Simulation summary

Formula, Case, Functional, Remark, Reduction in lattice thermal conductivity at 300 K [%], Additional thermal resistivity at 300 K [m K/kW]
4H-SiC, "Cu_C, 4H, C(k) site, neutral charge state, 3 unpaired electrons, defect concentration 1×10²⁰ cm⁻³, directionally averaged", PBEsol (partly with r²SCAN force constants) + T-matrix and Boltzmann transport, "the same calculation in r2SCAN missed its lab check; leaves out scattering by the defect's spin or reorientation; from a small supercell, whose images affect the defect strongly", 63, 4.0